Simulation summary

Task: estimate the DFT-PBEsol result for fluorite-type CoSi2 (space group #225) (+6.75% shear strain between [110] and [001]).
Answer: calculated band gap 0.0 eV

Q: What does HSE12 give for Ba4LaNd3N4 (space group I4mm)?
A: The calculated band gap is 0.0 eV.

Q: What does SG4 give for AgGaSnSe4 (space group #82)?
A: The calculated band gap is 0.9 eV.
Experimentally, AgGaSnSe4 (tetragonal) has a band gap of 1.7 eV.

Task: estimate the AM05 result for WZn2Ag (space group #123).
Answer: calculated band gap 0.0 eV